DFT results

- Ru$_2$CoNi (P2/m): PBEsol density of states within about 0.2 eV of the Fermi energy 1.238 states/eV per atom, average electron speed at the Fermi level 3.602 10⁵ m/s, spin polarization P close to the Fermi level -11.20 %, maximum local spin moment 1.093 Bohr magnetons
- Sr$_2$IrPdO$_6$ (I4/m): LDA density of states within about 0.2 eV of the Fermi energy 0.650 states/eV per atom, spin polarization P close to the Fermi level 9.78 %, maximum local spin moment 0.687 Bohr magnetons
- HfTa$_2$NbC$_4$ (I4/mmm), +2.25% biaxial strain parallel to (110): r2SCAN density of states within about 0.2 eV of the Fermi energy 0.299 states/eV per atom
- SnBi (Fm$\bar{3}$m): PBEsol density of states within about 0.2 eV of the Fermi energy 0.565 states/eV per atom, VRH shear modulus G 24.13 GPa, Young's modulus (Voigt–Reuss–Hill average) 63.03 GPa, elastic modulus C$_{11}$ 131.7 GPa, elastic modulus C$_{12}$ 15.31 GPa, elastic modulus C$_{44}$ 12.11 GPa
- Au3In2Sb (C2/m): PBEsol density of states within about 0.2 eV of the Fermi energy 0.357 states/eV per atom
- Ni$_2$Cu$_3$ (I4/mmm), uniaxially strained by +3% along [110]: PBEsol (remark: doubtful) density of states within about 0.2 eV of the Fermi energy 0.810 states/eV per atom
- Bi$_2$TlAlO$_6$ (P4/mmm): LDA (remark: doubtful) density of states within about 0.2 eV of the Fermi energy 0.096 states/eV per atom
- AlBAsSb (R3m): PBE+D3(BJ) density of states within about 0.2 eV of the Fermi energy 0.197 states/eV per atom, average electron speed at the Fermi level 4.076 10⁵ m/s